crystal; system; functional; remark; energy to desorb the etch product [eV]
fluorinated wurtzite ZnO(10-10), with 11.9 F per nm²; reaction Zn(NH3)* + 2 F* → Zn vacancy + ZnF2(NH3)(g) at a top Zn atom (originally bonded to 4 F and 1 O), 1.34 nm² cell; r²SCAN+rVV10; "not checked against measurements; the surface is metastable, as it has a lower form"; 2.93
bare bixbyite In2O3(111); reaction In(dmae)3* + 3 H* (on O) → In vacancy holding 3 H + In(dmae)3(g) (dmae = 2-dimethylaminoethoxide) at a top In atom (originally bonded to 5 O), 1.78 nm² cell; HSE06-D3(BJ)//r²SCAN+rVV10; "not checked against measurements; a state may be metastable; crowded by its periodic images; the last uptake includes an O atom's return to its site"; 3.96
LaF3(0001) facet; reaction La(CH3)2* + F* → La vacancy + LaF(CH3)2(g) at a top La atom (originally bonded to 9 F), surface unit cell of 1.33 nm²; RPBE//r²SCAN+rVV10; not checked against measurements; 2.41
MgCl2(10-14) facet; reaction Mg(PMe3)* + 2 Cl* → Mg vacancy + MgCl2(PMe3)(g) at a top Mg atom (originally bonded to 5 Cl), surface unit cell of 1.56 nm²; ωB97M-V//r²SCAN+rVV10; not checked against measurements; 3.41
fluorinated monoclinic HfO2(-111) surface at a F coverage of 18.3 nm⁻²; reaction Hf(CH3)* + 3 F* → Hf vacancy + HfF3(CH3)(g) at a top Hf atom (originally bonded to already come out onto the surface, 6.3 Å from its site, and has 6 F), rebuilt surface, 1.31 nm² simulation cell; RPBE//r²SCAN+rVV10; "not checked against measurements; the surface has many rebuilt forms, and lower ones may exist; the surface is metastable, as it has a lower form"; 0.92
fluorinated α-Al2O3(0001), with 10.2 F per nm²; reaction AlCl3* → Al vacancy + AlCl3(g) at a top Al atom (originally bonded to 3 F and 3 O), in a rebuilt form of the surface, 1.37 nm² cell; ωB97M-V//r²SCAN+rVV10; "not checked against measurements; a state may be metastable; the starting site has a lower form; the surface has many rebuilt forms, and lower ones may exist"; 4.33
sixfold-coordinated site on GaF3(01-12); reaction Ga(hfac)* + 2 F* → Ga vacancy + GaF2(hfac)(g) at a top Ga atom (originally bonded to 6 F), surface unit cell of 2.01 nm²; RPBE//r²SCAN+rVV10; not checked against measurements; 0.85
(111) surface of silver with one adatom; reaction AgI(PMe3)* → AgI(PMe3)(g) at the added Ag atom (originally bonded to 3 Ag), surface unit cell of 1.80 nm²; r²SCAN+rVV10; not checked against measurements; 2.12
glassy AlOF; reaction AlBr* + 2 F* → Al vacancy + AlF2Br(g) at a top Al atom (originally bonded to 4 F and 2 O), rebuilt surface, 1.39 nm² simulation cell; ωB97M-V//r²SCAN+rVV10; "not checked against measurements; one site of one small amorphous model"; 5.45
HfF4(100) facet; reaction Hf(Me2amd)2* + 2 F* → Hf vacancy + HfF2(Me2amd)2(g) (Me2amd = N,N'-dimethylacetamidinate) at a top Hf atom (originally bonded to 6 F), surface unit cell of 1.52 nm²; HSE06-D3(BJ)//r²SCAN+rVV10; "not checked against measurements; a state may be metastable"; 3.97
glassy AlF3; reaction Al(C2H5)* + 2 F* → Al vacancy + AlF2(C2H5)(g) at a top Al atom (originally bonded to 5 F), surface unit cell of 1.39 nm²; rev-vdW-DF2//r²SCAN+rVV10; "not checked against measurements; one site of one small amorphous model"; 3.58
pristine CoO(100) surface; reaction Co(hfac)2* + 2 H* (on O) → Co vacancy holding 2 H + Co(hfac)2(g) at a top Co atom (originally bonded to 5 O), surface unit cell of 1.42 nm²; rev-vdW-DF2//r²SCAN+rVV10; "not checked against measurements; a structure isn't fully relaxed; another spin state is close in energy; crowded by its periodic images; its electronic state is in doubt"; 2.45